First-principles data

Crystal  Space group  System  Theory  Remark  IP [eV]
(11-20) KAsSeO6 surface  P312  film 7.3 angstroms in thickness  r2SCAN  -  7.59
(0 1 0) Cs2PbSbH surface  P21/m  film 9.3 angstroms in thickness  r2SCAN  -  2.66
(11-20) NaAcTe2 surface  R-3m  film 4.7 angstroms in thickness  N12-SX  -  5.26
(0 0 1) CaCu4P2 surface  P42/mnm  film 3.7 angstroms in thickness  HSE06  doubtful: this k-mesh is coarse for a metal  4.38
(1 0 0) Na2AgAsS4 surface  I-4  film 7.0 angstroms in thickness  LDA  -  6.08
(0 0 1) ScAsSe surface  Pnma  film 13.6 angstroms in thickness  HSE06  -  5.00
Cs2InCrI6  Fm-3m  (110) surface, 8.3 Å film  r2SCAN  not the ground state  5.96
(11-20) KScSe2 surface  P-3m1  film 13.7 angstroms in thickness  WC  -  4.38
SiGe2N4  P21/m  (010) surface, 6.0 Å film  PBEsol  -  6.25
(1 0 0) BaAl2Te4 surface  P4/nbm  film 12.7 angstroms in thickness  HSE06  -  6.00
RbTiSe2  -  (001) film, ≈8-Å-thick layer, indices in the ordered crystal's lattice basis  PBEsol  -  3.95
MgBe2Se3  Cc  (010) surface, 11.5 Å film  PBEsol  -  5.84
(1 0 1) Rb2NiBr4Cl2 surface  I4/mmm  film 5.8 angstroms in thickness  HSE06  doubtful: this k-mesh is coarse for a metal  6.74
InSb3S6  Cmc21  sheet, thickness 1 layer  sX-LDA  -  6.38
Rb2MnHgCl6  Fm-3m  (100) surface, 7.2 Å film  r2SCAN+rVV10  not the ground state; doubtful: the run may have ended in a false, metastable or unconverged electronic or spin state  6.34
(0 1 0) K2MgH3F surface  Immm  film 10.1 angstroms in thickness  r2SCAN+D4  -  3.73
Janus SnSSe  -  sheet, thickness 1 layer  HSE06@PBE  doubtful  6.83
(0 1 0) Ga2AlAsSe3 surface  Cm  film 3.9 angstroms in thickness  r2SCAN  -  6.26
RaTe  -  (110) film, film thickness ~13 Å  HSE06  -  4.19
AgBS2  -  (001) film, about 9 Å thick (on the ordered crystal's own axes), with Te for the outermost S  r2SCAN  -  5.85
(1 0 0) Li2HgSiSe4 surface  I-42m  film 8.6 angstroms in thickness  EV93  -  4.60
(1 1 0) NaTl2AlF6 surface  Fm-3m  film 8.8 angstroms in thickness  vdW-DF3-opt2  -  6.98
(0 1 0) Ag2TlAsS4 surface  I222  film 6.8 angstroms in thickness  HISS  -  6.31
AgHS  Aem2  sheet, thickness 1 layer  HSE06+D3  -  6.18
(0 0 1) K2MoO2S2 surface  C2/c  film 12.3 angstroms in thickness  r2SCAN  -  6.08
(1 0 0) EuHBr surface  P4/nmm  film 10.1 angstroms in thickness  TASK  -  1.73
(11-20) InSbTe2 surface  R3m  film 10.7 angstroms in thickness  sX-LDA  -  4.37
In4P3As  -  (11-20) film, about 10 Å thick ({110} on the underlying cubic axes), with N for the outermost As  BEEF-vdW  -  5.34
Ag3TeSe4  Pmn21  (110) surface, 11.0 Å film  r2SCAN+SOC  -  5.46
(1 0 0) CsAlTe2 surface  C2/c  film 11.1 angstroms in thickness  LDA  -  4.67
ordered PtS0.75Se0.75Te0.5  Cm  sheet, thickness 1 layer  r2SCAN+D3(BJ)  doubtful  5.45
ordered Hf0.4Zr0.6S1.4Se0.6  -  Sn(Hf) (next to 2 S and 4 Se) in a sheet, substitution level 1/4  vdW-DF-C09  -  6.21